Simulation summary

MS-PBEl run on AlAu2BaGe (space group F222) finished: electronic density of states near the Fermi level (within about 0.4 eV) = 0.435 states/eV per atom